Simulation summary

crystal; space group; method; resistivity × MFP, worst axis [×10⁻¹⁶ Ω m²]
Zr3Ni2CuAl3 intermetallic; P-62m; r2SCAN meta-GGA; 62.6
PbTaS2; P63/mmc; r2SCAN meta-GGA; 48.0